Simulation summary

At the HSE06 ΔSCF on r2SCAN+rVV10 geometries level, an O atom (in CHO2; bonded to C, and to Zr of the surface; one of 2 alike) of reacted HCOOH (split into CHO2 (on Zr) and H (on O)) on hydroxylated monoclinic ZrO2 (-111) facet with 4.5 μ-OH groups per nm² (coverage 0.75 per nm²) (remark: its lab check passed, but had no case like this; other products may be lower) shows a core-level O 1s binding energy (from the vacuum level of the adsorbate-free surface, calibrated to one measured line) of 537.12 eV and a core-level O 1s binding-energy shift (relative to the substrate's own line) of 2.49 eV.

At the RPBE-D3//r2SCAN+rVV10 level, MeOH adsorbed on hydroxylated monoclinic HfO2(-111), with 2.3 terminal OH, 2.3 bridging OH and 2.3 H2O per nm² (coverage 0.76 per nm², intact) (remark: not checked against measurements) shows an adsorption energy (negative if bound) of -0.90 eV.